Relaxed structures from a DFT study of a regular Si-Si bond near the interface of SiO2 on Si(001) (model 3)

They can include metastable forms and reference structures, such as a clean host or a free molecule. Learned potentials proposed many of the starting structures, and made any amorphous part.

A reaction's end (H8O69SSi133), relaxed in r2SCAN:
211
Lattice="10.8886 0 0 0 10.8886 0 0.5359 0.1607 30.0152" pbc="T T T"
O 2.832 8.189 0.143
O 8.34 2.704 0.236
Si 4.407 4.106 0.622
Si 1.675 7.1 0.594
Si 3.951 9.312 0.617
Si 1.301 1.282 0.702
Si 9.16 9.094 0.739
Si 7.267 1.561 0.756
Si 9.452 3.775 0.825
Si 7.471 7.375 0.762
Si 2.835 5.411 1.841
Si 5.598 8.21 1.935
Si 2.852 0.035 1.957
Si 5.696 2.773 2.04
Si 8.345 5.519 1.962
Si 0.114 8.208 1.961
Si 8.322 10.846 2.082
Si 0.068 2.62 2.165
Si 4.252 1.387 3.316
Si 1.511 4.087 3.315
Si 4.244 6.763 3.253
Si 1.482 9.569 3.337
Si 7.005 4.162 3.388
Si 9.74 6.79 3.369
Si 6.868 9.566 3.398
Si 9.655 1.266 3.506
Si 2.881 8.158 4.628
Si 2.885 2.742 4.682
Si 8.32 2.74 4.748
Si 0.19 5.436 4.729
Si 5.584 5.472 4.713
Si 8.308 8.171 4.681
Si 5.563 0.045 4.751
Si 0.174 10.851 4.806
Si 1.534 1.38 6.082
Si 6.945 1.395 6.101
Si 4.238 4.098 6.068
Si 9.71 4.079 6.089
Si 1.55 6.818 6.057
Si 6.96 6.825 6.072
Si 4.211 9.522 6.051
Si 9.663 9.498 6.101
Si 5.594 2.753 7.447
Si 8.329 5.446 7.42
Si 2.895 5.464 7.44
Si 0.165 8.15 7.428
Si 5.594 8.19 7.428
Si 2.88 10.894 7.426
Si 8.323 10.905 7.44
Si 0.173 2.725 7.456
Si 4.231 1.385 8.782
Si 9.688 1.369 8.819
Si 1.539 4.09 8.802
Si 6.976 4.099 8.803
Si 4.258 6.822 8.815
Si 9.699 6.79 8.785
Si 1.523 9.526 8.778
Si 6.95 9.555 8.795
Si 8.321 8.157 10.112
Si 0.188 10.887 10.144
Si 5.588 10.94 10.137
Si 2.908 2.748 10.172
Si 8.321 2.738 10.184
Si 11.06 5.436 10.152
Si 5.629 5.455 10.17
Si 2.883 8.191 10.165
Si 9.692 9.508 11.445
Si 1.558 1.359 11.509
Si 6.903 1.408 11.538
Si 9.704 4.102 11.539
Si 1.544 6.777 11.512
Si 6.988 6.82 11.526
Si 4.248 9.59 11.507
Si 4.282 4.103 11.556
Si 8.271 10.833 12.744
Si 11.101 2.728 12.847
Si 11.007 8.111 12.81
Si 5.62 8.225 12.822
Si 2.948 5.48 12.915
Si 8.345 5.465 12.921
Si 2.939 10.957 12.925
Si 5.582 2.765 13.006
Si 9.552 1.379 14.023
Si 1.557 9.419 14.077
Si 1.613 4.048 14.233
Si 6.967 9.549 14.206
Si 6.976 4.177 14.347
Si 9.725 6.798 14.308
Si 4.294 6.948 14.254
Si 4.277 1.375 14.438
Si 11.061 10.913 15.125
Si 8.365 2.695 15.556
Si 11.134 5.389 15.567
Si 8.249 8.135 15.594
Si 2.855 8.245 15.619
Si 5.754 5.76 15.668
Si 5.617 10.759 15.672
Si 3.063 2.947 15.794
O 1.041 0.974 16.084
H 10.5 10.042 16.351
Si 10.092 3.696 16.777
Si 7.212 1.135 16.876
Si 4.19 4.643 16.889
Si 1.758 6.583 16.902
H 3.45 0.307 17.016
Si 9.162 9.59 17.087
Si 3.823 9.746 17.128
Si 0.78 2.063 17.272
O 2.304 2.643 17.287
Si 6.898 7.13 17.257
O 2.988 5.632 17.433
O 8.37 10.946 17.433
H 9.672 4.093 18.13
O 6.67 1.982 18.17
O 4.962 4.027 18.18
O 0.955 7.136 18.209
Si 5.374 8.582 18.388
O 9.806 8.903 18.389
O 11.114 1.243 18.554
Si 6.254 3.374 18.886
O 7.506 4.415 18.913
S 2.429 9.616 18.916
O 9.518 6.346 19.032
Si 10.553 7.595 19.048
Si 7.926 5.98 19.149
H 2.686 10.89 19.24
O 6.032 9.826 19.279
O 4.876 7.486 19.532
Si 10.813 1.253 20.146
O 5.797 3.068 20.388
O 9.219 1.182 20.486
O 10.971 8.077 20.53
O 0.582 2.613 20.686
O 7.637 6.292 20.727
Si 5.612 10.388 20.748
O 4.598 0.759 20.77
O 0.565 10.806 20.812
O 3.19 2.924 21.011
Si 4.553 7.649 21.118
Si 4.657 2.309 21.241
O 1.548 4.954 21.395
O 3.024 7.222 21.424
Si 10.849 9.43 21.425
O 6.958 10.929 21.446
Si 8.529 0.252 21.64
Si 1.722 3.335 21.57
O 4.906 9.174 21.559
O 9.258 9.692 21.64
O 5.468 6.666 22.02
Si 6.957 6.08 22.186
Si 2.314 6.063 22.292
O 6.939 4.515 22.63
O 5.149 2.497 22.775
O 0.713 9.189 22.825
O 8.758 0.963 23.067
O 1.464 2.824 23.077
O 3.443 5.223 23.098
O 1.35 6.711 23.408
O 7.69 6.916 23.367
Si 6.161 3.465 23.598
H 1.93 3.234 23.814
Si 0.641 8.048 23.962
O 10.005 7.684 24.259
O 7.169 2.529 24.446
Si 8.081 1.193 24.508
Si 3.893 5.107 24.634
O 5.305 4.336 24.664
Si 8.563 7.174 24.703
O 7.192 10.773 24.911
O 2.717 4.202 25.301
O 4.03 6.562 25.313
O 1.326 8.584 25.307
O 9.296 1.433 25.547
O 8.704 5.774 25.523
O 7.944 8.328 25.668
O 5.431 8.815 25.714
H 2.82 10.565 25.819
Si 6.882 9.53 25.913
O 0.75 2.677 26.173
Si 4.535 7.644 26.408
Si 2.139 9.418 26.427
Si 2.032 3.556 26.612
Si 10.148 2.224 26.66
O 9.353 3.597 27.017
Si 8.97 5.175 27.003
O 3.244 8.384 27.052
O 3.131 2.609 27.321
O 5.311 4.136 27.415
O 6.937 10.162 27.413
O 5.398 6.817 27.515
O 1.645 4.773 27.592
O 1.115 9.966 27.558
O 5.385 1.432 27.73
O 10.193 6.022 27.684
O 10.351 1.179 27.89
O 7.612 5.363 27.852
Si 4.581 2.806 28.003
Si 6.024 5.437 28.095
Si 6.168 0.217 28.479
Si 0.589 5.527 28.55
Si 11.032 10.758 28.577
O 9.93 9.722 29.174
O 1.386 6.729 29.282
H 7.72 7.3 29.344
O 5.114 10.181 29.293
O 7.231 0.917 29.47
O 4.424 3.1 29.593
O 10.925 4.449 29.611
H 2.351 2.37 29.707
O 5.756 5.359 29.7
O 0.955 0.326 29.897

A reaction's end (H8O69SSi133), relaxed in r2SCAN:
211
Lattice="10.8886 0 0 0 10.8886 0 0.5359 0.1607 30.0152" pbc="T T T"
O 2.828 8.187 0.141
O 8.336 2.702 0.233
Si 4.4 4.104 0.623
Si 1.67 7.098 0.592
Si 3.947 9.31 0.615
Si 1.296 1.279 0.701
Si 9.154 9.091 0.736
Si 7.262 1.56 0.754
Si 9.449 3.772 0.822
Si 7.466 7.373 0.758
Si 2.829 5.41 1.841
Si 5.593 8.207 1.932
Si 2.847 0.033 1.954
Si 5.691 2.77 2.038
Si 8.34 5.517 1.957
Si 0.108 8.206 1.958
Si 8.317 10.844 2.08
Si 0.064 2.618 2.163
Si 4.247 1.385 3.314
Si 1.506 4.086 3.313
Si 4.239 6.761 3.251
Si 1.476 9.567 3.334
Si 7 4.161 3.385
Si 9.734 6.788 3.365
Si 6.862 9.565 3.395
Si 9.65 1.264 3.503
Si 2.876 8.156 4.624
Si 5.558 0.043 4.748
Si 2.879 2.74 4.679
Si 8.315 2.739 4.745
Si 0.184 5.435 4.726
Si 5.58 5.47 4.709
Si 8.303 8.169 4.678
Si 0.169 10.85 4.802
Si 4.205 9.52 6.047
Si 1.528 1.378 6.078
Si 6.939 1.394 6.097
Si 4.233 4.096 6.064
Si 9.704 4.077 6.086
Si 1.545 6.816 6.053
Si 6.954 6.824 6.069
Si 9.657 9.497 6.096
Si 5.589 2.752 7.442
Si 8.324 5.445 7.415
Si 2.889 5.463 7.436
Si 0.159 8.148 7.423
Si 5.588 8.188 7.424
Si 2.875 10.892 7.422
Si 8.317 10.904 7.436
Si 0.167 2.724 7.452
Si 4.225 1.383 8.776
Si 9.682 1.367 8.815
Si 1.533 4.089 8.797
Si 6.971 4.097 8.798
Si 4.252 6.82 8.811
Si 9.694 6.788 8.78
Si 1.517 9.525 8.773
Si 6.944 9.555 8.79
Si 11.055 5.435 10.146
Si 8.315 8.156 10.106
Si 0.181 10.885 10.139
Si 5.583 10.939 10.133
Si 2.903 2.745 10.166
Si 8.315 2.737 10.18
Si 5.623 5.452 10.165
Si 2.877 8.19 10.16
Si 9.685 9.507 11.441
Si 1.552 1.356 11.502
Si 6.898 1.407 11.535
Si 4.277 4.097 11.549
Si 9.697 4.102 11.533
Si 1.537 6.778 11.506
Si 6.982 6.82 11.519
Si 4.241 9.59 11.501
Si 8.264 10.832 12.742
Si 11.093 2.724 12.838
Si 11.001 8.112 12.805
Si 5.613 8.225 12.815
Si 2.943 5.475 12.903
Si 8.337 5.465 12.913
Si 2.933 10.956 12.92
Si 5.576 2.762 13.005
Si 9.546 1.379 14.02
Si 1.553 9.42 14.072
Si 1.606 4.044 14.219
Si 4.285 6.944 14.24
Si 6.955 9.55 14.201
Si 6.971 4.178 14.342
Si 9.717 6.798 14.3
Si 4.27 1.372 14.437
Si 11.058 10.915 15.121
Si 8.361 2.698 15.553
Si 11.127 5.383 15.55
Si 8.241 8.137 15.586
Si 2.854 8.243 15.607
Si 5.745 5.762 15.66
Si 5.611 10.759 15.676
Si 3.055 2.951 15.785
O 1.031 0.975 16.087
H 10.494 10.038 16.343
Si 10.087 3.699 16.773
Si 7.205 1.141 16.872
Si 4.181 4.647 16.881
Si 1.747 6.581 16.881
H 3.408 0.29 17.003
Si 9.152 9.596 17.075
Si 3.806 9.734 17.138
Si 0.777 2.067 17.274
O 2.296 2.654 17.277
Si 6.889 7.134 17.251
O 2.98 5.639 17.425
O 8.366 10.953 17.425
H 9.667 4.112 18.121
O 6.663 1.986 18.167
O 4.954 4.032 18.172
O 0.921 7.106 18.189
Si 5.381 8.59 18.396
O 9.792 8.905 18.377
O 11.122 1.246 18.558
Si 6.246 3.38 18.88
O 7.499 4.42 18.904
S 2.424 9.739 18.88
Si 10.539 7.599 19.035
Si 7.911 5.984 19.148
O 9.5 6.357 19.051
H 2.535 8.468 19.288
O 6.038 9.835 19.282
O 4.871 7.508 19.555
Si 10.819 1.27 20.15
O 5.792 3.086 20.385
O 9.221 1.201 20.483
O 11 8.109 20.5
O 0.578 2.641 20.678
O 7.613 6.294 20.724
Si 5.607 10.413 20.744
O 4.595 0.779 20.77
O 0.555 10.831 20.841
O 3.189 2.952 21.013
Si 4.578 7.667 21.149
Si 4.651 2.325 21.237
O 1.554 4.981 21.389
O 3.039 7.245 21.434
Si 10.836 9.445 21.419
O 6.955 10.956 21.438
Si 8.528 0.263 21.628
Si 1.719 3.358 21.563
O 4.913 9.198 21.568
O 9.24 9.692 21.61
O 5.481 6.689 22.059
Si 6.968 6.084 22.197
Si 2.321 6.079 22.296
O 6.943 4.521 22.639
O 5.144 2.511 22.772
O 0.685 9.19 22.823
O 8.766 0.952 23.065
O 1.45 2.852 23.07
O 3.448 5.236 23.099
O 1.358 6.727 23.41
O 7.726 6.919 23.362
Si 6.16 3.467 23.599
H 1.926 3.248 23.807
Si 0.647 8.06 23.971
O 10.024 7.681 24.309
O 7.169 2.523 24.437
Si 8.082 1.188 24.502
Si 3.894 5.108 24.637
O 5.307 4.339 24.667
Si 8.572 7.172 24.716
O 7.19 10.768 24.907
O 2.716 4.199 25.295
O 4.026 6.56 25.322
O 1.358 8.616 25.293
O 9.294 1.429 25.545
O 8.692 5.767 25.53
O 7.938 8.325 25.672
O 5.427 8.814 25.713
Si 6.878 9.529 25.912
H 2.845 10.585 25.859
O 0.747 2.675 26.168
Si 4.535 7.643 26.414
Si 2.154 9.43 26.438
Si 2.028 3.554 26.606
Si 10.146 2.219 26.658
O 9.351 3.591 27.019
Si 8.965 5.168 27.009
O 3.247 8.384 27.062
O 3.126 2.608 27.319
O 5.304 4.137 27.417
O 6.932 10.163 27.411
O 5.403 6.817 27.517
O 1.64 4.773 27.585
O 1.113 9.961 27.562
O 5.379 1.432 27.73
O 10.187 6.018 27.686
O 10.351 1.175 27.887
O 7.609 5.353 27.862
Si 4.574 2.806 28.004
Si 6.021 5.435 28.099
Si 6.162 0.217 28.477
Si 0.586 5.523 28.548
Si 11.028 10.754 28.578
O 9.923 9.719 29.171
O 1.384 6.725 29.279
H 7.714 7.3 29.34
O 5.108 10.18 29.29
O 7.226 0.915 29.468
O 4.416 3.099 29.593
O 10.924 4.444 29.608
H 2.343 2.363 29.701
O 5.748 5.358 29.702
O 0.946 0.322 29.901

A reaction's end (H8O69SSi133), relaxed in r2SCAN:
211
Lattice="10.8886 0 0 0 10.8886 0 0.5359 0.1607 30.0152" pbc="T T T"
O 2.822 8.184 0.143
O 8.331 2.698 0.235
Si 4.394 4.099 0.634
Si 1.664 7.095 0.597
Si 3.942 9.307 0.616
Si 1.293 1.277 0.708
Si 9.148 9.089 0.74
Si 7.257 1.556 0.758
Si 9.444 3.767 0.824
Si 7.46 7.37 0.762
Si 2.82 5.405 1.846
Si 5.586 8.203 1.935
Si 2.843 0.029 1.958
Si 5.686 2.766 2.045
Si 8.335 5.512 1.959
Si 0.102 8.202 1.963
Si 8.309 10.84 2.085
Si 0.055 2.613 2.168
Si 4.24 1.381 3.319
Si 1.496 4.081 3.318
Si 4.231 6.757 3.254
Si 1.469 9.564 3.338
Si 6.995 4.158 3.389
Si 9.726 6.784 3.369
Si 6.853 9.561 3.398
Si 9.641 1.26 3.508
Si 2.866 8.15 4.628
Si 2.87 2.735 4.684
Si 8.306 2.734 4.75
Si 0.174 5.43 4.731
Si 5.571 5.466 4.713
Si 8.293 8.164 4.681
Si 5.548 0.038 4.754
Si 0.159 10.844 4.807
Si 1.519 1.373 6.083
Si 6.93 1.389 6.101
Si 4.223 4.092 6.068
Si 9.695 4.072 6.09
Si 1.534 6.813 6.058
Si 6.944 6.821 6.072
Si 4.193 9.515 6.051
Si 9.645 9.492 6.101
Si 5.578 2.746 7.445
Si 8.314 5.441 7.418
Si 2.878 5.457 7.439
Si 0.146 8.144 7.428
Si 5.577 8.186 7.427
Si 2.861 10.883 7.428
Si 8.303 10.897 7.442
Si 0.156 2.717 7.456
Si 4.217 1.372 8.777
Si 9.67 1.359 8.818
Si 1.521 4.082 8.8
Si 6.961 4.092 8.799
Si 4.237 6.82 8.811
Si 9.682 6.783 8.785
Si 1.497 9.522 8.783
Si 6.928 9.549 8.8
Si 8.306 8.153 10.111
Si 5.564 10.931 10.148
Si 2.889 2.729 10.161
Si 8.306 2.732 10.18
Si 11.04 5.427 10.151
Si 5.614 5.455 10.159
Si 2.857 8.183 10.164
Si 11.049 10.88 10.155
Si 1.534 1.358 11.512
Si 6.897 1.4 11.536
Si 4.264 4.093 11.525
Si 9.689 4.089 11.538
Si 1.519 6.772 11.512
Si 6.975 6.811 11.52
Si 9.667 9.494 11.462
Si 4.204 9.588 11.513
Si 10.987 8.095 12.826
Si 5.59 8.216 12.8
Si 8.271 10.848 12.766
Si 11.077 2.717 12.856
Si 2.925 5.449 12.886
Si 8.335 5.454 12.913
Si 2.87 10.929 12.942
Si 5.579 2.782 12.975
Si 9.618 1.324 14.063
Si 1.452 9.446 14.134
Si 1.583 4.054 14.232
Si 4.281 6.897 14.205
Si 6.96 9.511 14.18
Si 6.976 4.169 14.342
Si 9.687 6.79 14.318
Si 4.228 1.413 14.371
Si 10.884 10.75 15.384
Si 8.393 2.69 15.527
Si 2.837 8.194 15.541
Si 11.127 5.404 15.592
Si 8.266 8.171 15.618
Si 5.686 10.898 15.565
Si 5.756 5.763 15.653
Si 3.048 2.959 15.774
O 1.038 0.847 16.18
Si 10.117 3.666 16.78
Si 4.126 9.678 16.796
Si 7.281 1.154 16.902
Si 4.204 4.635 16.869
Si 1.789 6.585 16.924
Si 9.388 9.744 16.872
Si 6.906 7.141 17.247
H 3.3 10.829 17.229
Si 0.801 2.015 17.277
O 2.325 2.599 17.266
O 3.01 5.621 17.444
O 8.357 10.908 17.428
O 4.986 4.003 18.146
H 9.698 4.042 18.142
O 6.709 1.975 18.198
O 9.994 8.981 18.195
O 1.05 7.186 18.256
Si 5.406 8.588 18.391
H 1.685 9.81 18.52
O 11.164 1.259 18.617
Si 6.277 3.38 18.877
O 7.526 4.424 18.899
O 9.525 6.41 18.918
Si 10.561 7.66 18.958
Si 7.949 5.994 19.112
O 5.994 9.87 19.269
O 4.914 7.498 19.538
S 2.542 9.53 19.511
H 2.853 10.823 19.679
Si 10.77 1.327 20.186
O 5.791 3.097 20.379
O 9.166 1.264 20.482
O 10.875 8.14 20.47
O 0.54 2.685 20.728
O 7.713 6.282 20.709
Si 5.605 10.432 20.745
O 4.573 0.792 20.777
O 0.468 10.886 20.896
O 3.174 2.948 21.009
Si 4.62 7.652 21.133
Si 4.65 2.351 21.238
O 6.923 0.12 21.448
O 1.562 4.992 21.426
O 3.098 7.211 21.441
Si 10.768 9.46 21.41
O 4.91 9.201 21.548
Si 8.498 0.308 21.63
Si 1.715 3.372 21.591
O 9.174 9.724 21.603
O 5.563 6.703 22.031
Si 7.046 6.085 22.176
Si 2.357 6.081 22.319
O 6.98 4.526 22.635
O 5.15 2.542 22.769
O 0.623 9.175 22.802
O 8.76 0.981 23.068
O 1.479 2.849 23.097
O 3.481 5.228 23.114
O 7.812 6.918 23.339
O 1.409 6.756 23.427
Si 6.181 3.485 23.6
H 1.967 3.24 23.83
Si 0.671 8.079 23.978
O 7.169 2.53 24.446
O 10.081 7.655 24.4
Si 8.082 1.196 24.511
O 5.34 4.357 24.676
Si 3.917 5.106 24.656
Si 8.601 7.167 24.729
O 7.192 10.772 24.906
O 1.421 8.7 25.247
O 2.742 4.188 25.308
O 4.031 6.559 25.337
O 8.672 5.76 25.544
O 9.297 1.428 25.55
O 7.941 8.329 25.656
O 5.431 8.813 25.716
Si 6.882 9.53 25.91
H 2.896 10.632 25.938
O 0.75 2.677 26.169
Si 4.541 7.646 26.426
Si 2.18 9.46 26.452
Si 2.032 3.553 26.615
Si 10.151 2.218 26.663
O 9.351 3.586 27.025
Si 8.958 5.161 27.02
O 3.252 8.386 27.07
O 3.12 2.603 27.336
O 5.292 4.139 27.424
O 6.934 10.164 27.409
O 5.411 6.82 27.527
O 1.637 4.777 27.583
O 1.107 9.953 27.562
O 5.379 1.431 27.732
O 10.181 6.015 27.691
O 10.356 1.173 27.89
O 7.605 5.338 27.878
Si 4.572 2.802 28.014
Si 6.016 5.432 28.11
Si 6.16 0.213 28.479
Si 0.582 5.52 28.552
Si 11.029 10.75 28.582
O 9.921 9.72 29.176
O 1.377 6.721 29.284
H 7.708 7.299 29.343
O 5.105 10.173 29.288
O 7.222 0.91 29.471
O 4.418 3.091 29.602
O 10.921 4.436 29.608
H 2.34 2.367 29.713
O 5.739 5.356 29.712
O 0.953 0.317 29.901

A reaction's end (H8O69SSi133), relaxed in r2SCAN:
211
Lattice="10.8886 0 0 0 10.8886 0 0.5359 0.1607 30.0152" pbc="T T T"
O 2.835 8.219 0.133
O 8.338 2.732 0.234
Si 4.426 4.122 0.617
Si 1.68 7.129 0.589
Si 3.955 9.341 0.608
Si 1.305 1.313 0.692
Si 9.169 9.113 0.739
Si 7.273 1.582 0.756
Si 9.446 3.802 0.831
Si 7.477 7.4 0.757
Si 2.846 5.435 1.824
Si 2.857 0.066 1.946
Si 5.604 8.239 1.924
Si 5.704 2.794 2.042
Si 8.345 5.547 1.964
Si 0.123 8.233 1.961
Si 8.331 10.87 2.077
Si 0.072 2.649 2.157
Si 4.249 6.791 3.238
Si 4.255 1.413 3.311
Si 1.518 4.118 3.301
Si 1.489 9.601 3.328
Si 7.009 4.19 3.386
Si 9.745 6.818 3.365
Si 6.872 9.595 3.39
Si 9.66 1.298 3.495
Si 2.889 8.187 4.614
Si 5.568 0.073 4.746
Si 2.889 2.774 4.67
Si 8.328 2.77 4.74
Si 0.2 5.467 4.72
Si 5.588 5.504 4.701
Si 8.315 8.203 4.674
Si 0.181 10.889 4.788
Si 1.558 6.852 6.046
Si 4.214 9.55 6.042
Si 1.536 1.415 6.068
Si 6.954 1.425 6.091
Si 4.243 4.131 6.052
Si 9.717 4.112 6.078
Si 6.963 6.857 6.059
Si 9.673 9.541 6.08
Si 8.335 0.048 7.429
Si 0.179 2.761 7.444
Si 5.602 2.788 7.427
Si 2.905 5.498 7.426
Si 8.336 5.482 7.404
Si 0.175 8.2 7.404
Si 5.601 8.22 7.418
Si 2.876 10.925 7.409
Si 4.234 1.415 8.747
Si 9.701 6.853 8.747
Si 9.697 1.405 8.808
Si 1.544 4.131 8.784
Si 6.982 4.132 8.786
Si 4.266 6.853 8.806
Si 1.528 9.562 8.779
Si 6.963 9.583 8.78
Si 5.589 0.081 10.099
Si 2.919 2.775 10.139
Si 0.183 5.521 10.097
Si 8.324 8.185 10.111
Si 0.184 10.921 10.145
Si 8.326 2.775 10.166
Si 5.643 5.489 10.161
Si 2.902 8.228 10.161
Si 1.583 1.389 11.486
Si 6.89 1.429 11.502
Si 4.285 4.13 11.523
Si 9.707 4.205 11.454
Si 1.548 6.83 11.501
Si 6.997 6.841 11.54
Si 9.679 9.544 11.452
Si 4.291 9.614 11.496
Si 0.232 2.854 12.707
Si 8.235 10.87 12.743
Si 11.025 8.172 12.814
Si 2.968 0.069 12.902
Si 2.967 5.515 12.877
Si 8.362 5.485 12.928
Si 5.641 8.248 12.855
Si 5.596 2.801 12.972
Si 9.559 1.546 13.805
Si 1.557 9.504 14.095
Si 1.618 4.088 14.162
Si 4.293 6.947 14.263
Si 9.73 6.855 14.296
Si 7.019 9.521 14.281
Si 4.291 1.406 14.4
Si 6.985 4.166 14.354
Si 10.912 0.128 14.928
Si 8.395 2.644 15.518
Si 11.158 5.435 15.495
Si 2.786 8.196 15.638
H 9.858 10.194 15.596
Si 3.039 2.963 15.714
Si 5.773 5.752 15.679
Si 8.368 8.165 15.728
Si 5.703 10.867 15.687
O 0.742 1.109 16.017
Si 10.037 3.808 16.691
Si 4.207 4.595 16.859
Si 4.147 9.591 16.916
Si 7.41 1.029 16.989
Si 1.736 6.507 16.984
H 1.159 10.634 17.032
Si 0.692 2.196 17.233
O 2.272 2.596 17.175
Si 7.017 7.013 17.311
Si 9.456 9.465 17.33
O 3.004 5.564 17.454
O 8.516 10.813 17.563
S 0.702 9.548 17.653
H 3.363 10.605 17.683
H 9.524 4.27 17.977
O 5.004 3.859 18.077
O 6.791 1.867 18.25
O 0.856 6.843 18.324
Si 5.469 8.436 18.437
O 11.131 1.464 18.598
O 9.384 8.405 18.617
Si 6.247 3.249 18.901
O 7.478 4.288 19.03
Si 10.466 7.311 19.214
Si 7.94 5.829 19.252
O 6.027 9.729 19.313
O 9.563 5.979 19.383
O 4.786 7.429 19.556
Si 10.819 1.217 20.161
O 5.694 2.987 20.375
O 9.221 1.087 20.473
O 11.039 7.974 20.579
O 7.492 6.295 20.747
O 0.598 10.701 20.662
O 4.583 0.668 20.792
Si 5.609 10.31 20.777
O 0.512 2.507 20.905
O 3.126 2.82 21.08
Si 4.499 7.582 21.154
Si 4.601 2.218 21.268
O 2.961 7.17 21.426
Si 10.89 9.374 21.392
O 1.502 4.878 21.463
O 6.966 10.822 21.472
Si 8.541 0.174 21.642
O 4.85 9.112 21.566
O 9.305 9.634 21.648
Si 1.687 3.263 21.693
O 5.388 6.622 22.094
Si 6.887 6.048 22.225
Si 2.26 6.019 22.323
O 6.894 4.473 22.627
O 5.135 2.424 22.788
O 0.765 9.195 22.804
O 8.762 0.916 23.055
O 3.406 5.2 23.124
O 1.499 2.803 23.225
O 1.31 6.696 23.433
O 7.631 6.886 23.395
Si 6.136 3.412 23.598
H 1.962 3.264 23.932
Si 0.617 8.06 23.946
O 9.957 7.736 24.178
O 7.172 2.499 24.433
Si 8.099 1.174 24.498
Si 3.894 5.1 24.649
O 5.283 4.286 24.663
Si 8.554 7.175 24.69
O 7.218 10.755 24.92
O 2.713 4.23 25.346
O 4.072 6.561 25.3
O 1.264 8.577 25.318
O 9.32 1.446 25.524
O 8.756 5.777 25.499
O 7.939 8.306 25.686
O 5.433 8.831 25.73
H 2.8 10.544 25.768
Si 6.894 9.523 25.928
O 0.757 2.693 26.211
Si 4.536 7.651 26.407
Si 2.117 9.415 26.407
Si 10.147 2.233 26.659
Si 2.042 3.564 26.652
O 9.344 3.602 27.013
Si 8.987 5.187 26.988
O 3.224 8.376 27.023
O 3.151 2.608 27.331
O 5.324 4.153 27.411
O 6.958 10.164 27.424
O 5.387 6.833 27.529
O 1.673 4.777 27.643
O 1.123 9.99 27.55
O 5.416 1.449 27.715
O 10.214 6.028 27.667
O 7.62 5.402 27.818
O 10.331 1.182 27.886
Si 4.605 2.817 28.001
Si 6.036 5.456 28.089
Si 6.183 0.232 28.475
Si 0.596 5.55 28.559
Si 11.036 10.774 28.572
O 9.944 9.732 29.173
O 1.38 6.765 29.281
H 7.735 7.321 29.338
O 5.113 10.206 29.28
O 7.239 0.931 29.473
O 4.452 3.108 29.591
O 10.915 4.485 29.62
H 2.359 2.407 29.704
O 5.787 5.366 29.696
O 0.962 0.358 29.884
